According to r²SCAN, HfSi2 [Cmmm] has a net magnetic moment of 0.0 μB/atom.

At the r2SCAN+rVV10 level, Cu<sub>3</sub>PSe<sub>2</sub>S<sub>2</sub> [Pmn2<sub>1</sub>] shows a net magnetic moment of 0.0 μB/atom.

According to HSE (32% exact exchange) with Kumagai-Oba charge correction, O in Al48N48 has a (+/−) depth of 0.651 eV, a correlation energy U of -0.374 eV and an optical ionisation energy of 2.41 eV.

According to HSE, Pb(OH)Cl [C2/m] has a calculated band gap of 3.8 eV.

According to r²SCAN, marcasite-type NiAs<sub>2</sub> has a net magnetic moment of 0.0 μB/atom.

According to counterpoise-corrected MP2/CBS with CCSD(T) correction for pairs, a system of composition (HF)(H<sub>2</sub>O)(CH<sub>3</sub>OH) has a share of the interaction beyond pairs of 16.5 % and a hold on the loosest molecule of 44.6 kJ/mol.

According to r2SCAN, against HSE06's band edges, a Nb-on-W substitution in AgBiW<sub>2</sub>O<sub>8</sub> [I-4] has a defect's acceptor level, above the valence-band top of 0.79 eV and a defect's deepest level, from the nearer band edge of 0.79 eV.

At the HSE06+D3 level, ThNI [R-3m] shows a formation energy of -1.9 eV/atom.

At the r2SCAN+rVV10 level, the ScTiPt<sub>2</sub> (110) surface [Fm-3m] shows a work function of 3.9 eV.

According to DD-r2SCANH, V<sub>2</sub>Si<sub>2</sub>O<sub>9</sub> [P-3m1] has an excess of the least direct gap over the band gap by DD-r2SCANH of 0.04 eV.

At the r²SCAN level, ErClF<sub>2</sub> [P4<sub>2</sub>/mnm] shows a formation energy of -3.8 eV/atom.

At the r2SCAN+rVV10 level, the Ca<sub>2</sub>Tl<sub>3</sub>Bi<sub>3</sub> (112) surface [Pmmm] shows a surface energy of 0.5 J/m2.